revTPSS gives SnTaNbS4O2 (Cm) (remark: doubtful: it includes the strain energy of another functional's geometry) an energy of mixing ΔE_mix (reference states: SnTaNbO6 and SnTaNbS6, both in space group Cm) of -44.42 meV/atom.